Task: estimate the PBE+D3(BJ) result for S2 Se1 Sn2 Te1 in No. 156.
Answer: volume 25.3 Å³ per atom

Q: What does DFT-PBE give for Al4 As5 Ga1 in No. 82?
A: The calculated smallest direct gap is 1.442 eV.

Task: estimate the PBEsol+D3(BJ) result for Al1 Ga2 N3 in No. 186.
Answer: formation energy -0.99 eV per atom

Task: estimate the DFT (LDA) result for Pb1 S1 Se1 Sn1 in No. 38 (-3% uniaxial deformation along [100]).
Answer: mean electron effective mass 0.20 electron masses

Task: estimate the DFT-PBEsol result for Mo1 N2 Ti1 in No. 187.
Answer: lattice constant a 2.840 Å, lattice constant c 5.525 Å, density 7.394 g/cm³, mean distance to the nearest neighbour 2.136 Å, shortest distance from Mo to its first shell of neighbours 2.129 Å and longest distance from Mo to its first shell of neighbours 2.129 Å

Task: estimate the DFT (LDA) result for Ge1 O4 Si1 in No. 65 (+3% (001) biaxial strain).
Answer: lowest optical phonon at the zone centre (negative if imaginary) 192.1 cm⁻¹ and mean electronic relative permittivity 3.909

Task: estimate the PET-OMat-S+D3(BJ) (machine-learned potential) result for S2 Zr1 in No. 164 (biaxially strained by -2.25% in the (0001) plane, cell otherwise fixed).
Answer: energy relative to the unstrained cell 10.88 meV/atom and mean in-plane stress, positive in tension -3.825 GPa

Q: What does PBE+D3(BJ) give for Mo1 Re1 S3 Se1 in No. 156 (-2% (0001) biaxial strain)?
A: The density of states within about 0.2 eV of the Fermi level is 0.301 states/eV per atom, the energy relative to the unstrained cell is 8.541 meV/atom and the mean in-plane stress, positive in tension is -4.372 GPa.